Simulation summary

| crystal | symmetry | system | functional | remark | result |
|---|---|---|---|---|---|
| ZnC4H4O4 | C2 | neutral missing oxygen atom (VO) (site 2 of 2), 52 atoms/cell | HSE06 | - | mean outward displacement of first-shell atoms from the defect site -0.258 Å; largest host-atom relaxation distance 0.630 Å |
| CrGeO4 | I4_1md | (110) face, thickness t = 6.6 Å | HSEsol | - | net magnetization 0.3 μB/atom |
| YZnGa2 | P4/mmm | neutral Y vacancy, 32-atom cell, from the pure elements | PET-OMAD-S (machine-learned potential) | - | defect formation enthalpy ΔHf 3.1 eV |
| Sn2Si3 | Cm | neutral Sn vacancy (site 1 of 4), 30-atom cell, Si-rich | r2SCAN+SOC | doubtful: it includes the strain energy of another functional's geometry | defect formation enthalpy ΔHf 1.5 eV |